Compound; Space group; System; Method; Remark; Formation energy E_f [eV]
MgZn₅O₆; R3, No. 146; neutral oxygen vacancy (site 4 of 4), pure-element reservoirs, 24-atom supercell; DFT (PBEsol); doubtful: it includes the strain energy of another functional's geometry; 4.0